First-principles data

The (001) surface of MgCd4Te5 (I-4m2) was studied in r2SCAN meta-GGA, where its surface formation energy equals 0.3 J m-2.
Within GGA-PBEsol, a (0001) slab of V3GaC2 (vanadium gallium carbide) (P6_3/mmc, No. 194) is found to have a surface formation energy of 2.5 J m-2.
A (1 3 0) slab of NdAg6Zn6 intermetallic (Immm, No. 71) was studied in r2SCAN meta-GGA, where its surface formation energy equals 1.1 J m-2.
Within r2SCAN meta-GGA, a (1 1 3) slab of Pd13Al2 intermetallic (P-1, No. 2) is found to have a surface formation energy of 1.5 J m-2.
A (10-14) slab of O3-type sodium chromite was studied in r²SCAN+U, where its surface formation energy equals 1.1 J m-2.
The (112) surface of ScFeGa5 (P4/mmm) was studied in r2SCAN meta-GGA, where its surface formation energy equals 1.2 J m-2.
Within r²SCAN+rVV10, a (01-11) slab of ordered Hg0.2Cd0.8Se (P3m1, No. 156) (remark: perhaps lowered by a distortion) is found to have a surface formation energy of 0.5 J m-2.
Within r²SCAN+rVV10, a (1 0 -1) slab of HgIn2Se3 (mercury indium selenide) (C2/m, No. 12) is found to have a surface formation energy of 0.2 J m-2.
Within r2SCAN meta-GGA, a (1 0 0) slab of RhSbAs (P2_1/c, No. 14) is found to have a surface formation energy of 1.1 J m-2.
Within r2SCAN meta-GGA, a (2 0 1) slab of Ca2Pt4GaGe3 (calcium platinum gallium germanide) (P-4m2, No. 115) is found to have a surface formation energy of 1.0 J m-2.
Within r2SCAN meta-GGA, the (150) surface of beta-WB (Cmcm) is found to have a surface formation energy of 2.8 J m-2.
Within r2SCAN meta-GGA, the (010) surface of Eu2SiS4 (P21/m) is found to have a surface formation energy of 0.4 J m-2.